Simulation summary

compound  symmetry  system  functional  remark  result
MnRuIn2Sn2  P4212  -  DFT-PBEsol  -  ρ_calc 8.886 g/cm3; average distance from each atom to its closest neighbor 2.730 Å; a-axis lattice constant 6.553 Å; length of lattice vector c 5.423 Å; mean bond length at the Ru site for 10-fold coordination 2.771 Å; mean bond length at the Mn site for 10-fold coordination 2.771 Å
Ta₄NiAl  No. 124  -  DFT-r2SCAN  -  a-axis lattice constant 6.291 Å; length of lattice vector c 4.956 Å
(100)-oriented MoAl surface  No. 129  6.4 Å slab  r2SCAN+SOC  -  workfunction 3.99 eV
Sr₃Cu₂O₅  No. 71  -  DFT-HSE06  -  electronic density of states near the Fermi level (within about 0.4 eV) 0.151 states/eV per atom
(311)-oriented Cu3Au-type Pt₃In surface  -  6.0 Å slab  DFT-PBEsol  -  surface energy 1.89 J m⁻²
PrCd₂  -  (10-10) film, approximately 9 Å thick, with In on the outermost Cd sites  DFT-PBEsol  -  average distance from each atom to its closest neighbor 3.001 Å; vertical distance between the top and bottom atoms 7.453 Å; nearest-neighbor distance between a substituted site and the rest of the film 3.028 Å
Ge6SSe3Te2  P3m1  neutral Te vacancy (site 2 of 2), 36-atom cell, from the pure elements  MACE-MPA-0 (machine-learned potential)  -  formation enthalpy 1.79 eV
Y₂ScAlN₄  No. 82  neutral Sc-on-Al antisite, supercell size: 40 atoms  DFT-HSE06  -  calculated largest spacing between adjacent energy levels near the Fermi level 3.201 eV; calculated ε(lowest unoccupied) − ε(highest occupied) 3.201 eV
Hf₂Zr₄CN₅  No. 47  neutral C-on-N antisite (site 2 of 3), 48-atom supercell, elemental reference states  DFT-HSE06  doubtful: it includes the strain energy of another functional's geometry  formation enthalpy 1.29 eV
HfSn2GeO8  Immm  (010) surface, 10.0 Å film  DFT-HSE06  -  electron affinity 5.42 eV
MgCu₂SiS₄  No. 31  As-on-Si substitution, site fraction 1/4  DFT-HSE06  doubtful: it includes the strain energy of another functional's geometry  energy of substitution 3.05 eV
Hf₂TiN₂  No. 12  -  PET-OMat-S (machine-learned potential)  -  average volume per atom 13.1 Å^3/atom
ZrSnS2Se2  Cm  sheet, 2 layers  DFT (LDA)  doubtful  workfunction 6.36 eV
Sc₃PdGa₂  No. 123  -  rev-vdW-DF2  -  electronic density of states near the Fermi level (within about 0.4 eV) 0.612 states/eV per atom
TiZn3  P63/mmc  (0001) surface, 10.7 Å film  DFT-PBEsol  -  electronic density of states near the Fermi level (within about 0.2 eV) 0.867 states/eV per atom
6R-TaS₂  -  Nb-on-Ta substitution (site 2 of 2), 25% Nb doping  r2SCAN+rVV10  -  electronic density of states near the Fermi level (within about 0.4 eV) 0.518 states/eV per atom
chalcostibite CuSbS₂  -  vanadium-on-Cu substitution, site fraction 1/8  DFT-r2SCAN  -  net magnetic moment of the simulation cell (spin only) 2.083 μ_B; maximum site-projected spin moment 1.980 μ_B
(112̄0)-oriented InAlBP₃ surface  No. 156  5.6 Å slab  r2SCAN+D4  -  ionization potential 5.07 eV
Ag₂SnSe₃  No. 36  -  HLE16  -  electron effective mass 0.18 m₀
Ca2La2Ir8As5P3  Imm2  -  DFT-r2SCAN  -  mean bond length at the As site for 4-fold coordination 2.486 Å
NaTbS₂  No. 166  -  BLYP+U  -  maximum site-projected spin moment 5.814 μ_B
BaZnO₂  No. 62  N-on-O substitution (3-fold site), site fraction 1/16  DFT-r2SCAN  -  a-axis lattice constant 6.025 Å; cell parameter along the b axis 3.500 Å; length of lattice vector c 12.42 Å; mean dopant–neighbour distance over the 3 closest atoms 2.040 Å; volumetric strain based on volume per atom 0.332 %
MnNiSTe  R3m  sheet, 3 layers  r2SCAN+rVV10  doubtful  average distance from each atom to its closest neighbor 2.327 Å; vertical distance between the top and bottom atoms 15.71 Å; average interlayer distance d 6.233 Å
TaRu₃  No. 194  -  SOGGA  -  formation energy from the elements -0.16 eV atom⁻¹